DFT results

[PET-OMAD-S (machine-learned potential)] scandium digermanide (Cmcm), +2.4% uniaxial strain along [001] (remark: without LO-TO splitting): top optical phonon = 262 cm-1
[MACE-MPA-0 (machine-learned potential)] TaPd2Ga (P4/mmm) (remark: without LO-TO splitting): top optical phonon = 186 cm-1
[PET-OMat-S (machine-learned potential)] Heusler MnCo2Si (Fm-3m), +0.5% biaxial strain in the (001) plane (remark: without LO-TO splitting): top optical phonon = 303 cm-1
[r2SCAN] KLi2VO4 (I-42m), at 2.5 GPa (remark: without LO-TO splitting): top optical phonon = 842 cm-1
[HISS] SrRhGa (P4/nmm), +1.5% biaxial strain in the (001) plane (remark: without LO-TO splitting): top optical phonon = 227 cm-1
[SevenNet-0 (machine-learned potential)] Cu2InGaSe2S2 (Fmm2), -2.25% uniaxial strain along [010], other dimensions held (remark: without LO-TO splitting): top optical phonon = 290 cm-1
[HSE06] Al4PAs2Sb (I-42m) (remark: without LO-TO splitting): top optical phonon = 415 cm-1
[HSE06] VPtGa (P63/mmc) (remark: not the ground state; doubtful; without LO-TO splitting): top optical phonon = 252 cm-1
[HISS] ZrSnO4 (Cmmm) (remark: without LO-TO splitting): top optical phonon = 806 cm-1
[PET-OMat-S (machine-learned potential)] MgZrPdZn (F-43m) (remark: without LO-TO splitting): top optical phonon = 250 cm-1
[PBEsol] MgCdSSe (P3m1) (remark: without LO-TO splitting): top optical phonon = 325 cm-1
[HSE06] NaSnH (P21/m) (remark: without LO-TO splitting): top optical phonon = 1466 cm-1
[r2SCAN] SrCd2PbTeSe3 (Pm) (remark: without LO-TO splitting): top optical phonon = 197 cm-1
[r2SCAN] InGa2AlAs4 (Pmm2), +0.8% biaxial strain in the (100) plane (remark: without LO-TO splitting): top optical phonon = 369 cm-1
[HSE06] CaLaNi2Si4 (Amm2), at 6 GPa (remark: without LO-TO splitting): top optical phonon = 423 cm-1
[PBEsol] HgBeZn2S2Se2 (P2) (remark: without LO-TO splitting): top optical phonon = 479 cm-1